Calculated properties

compound  space group  case  functional  result
MoCo3Si5  I-4m2  -  SCAN+rVV10  ΔEf -0.38 eV per atom
ordered Zr0.5Ti0.5Pd  P4/mmm  -1.5% biaxial strain in the (001) plane, other dimensions held  SevenNet-0 (machine-learned potential)  elastic strain energy 7.422 meV atom⁻¹; direction-averaged in-plane stress σip (positive for tension) -4.675 GPa
WRu2Ga  P4/mmm  -  MACE-MPA-0 (machine-learned potential)  GH 96.67 GPa; VRH-averaged elastic modulus E 258.5 GPa; second-order elastic constant C11 394.2 GPa; second-order elastic constant C12 167.0 GPa; second-order elastic constant C13 236.2 GPa; second-order elastic constant C33 311.5 GPa
Zr4Ta2SiC4  C2/m  -  r2SCAN  mean density of states in a window of roughly ±0.4 eV centred on EF 0.315 states/eV per atom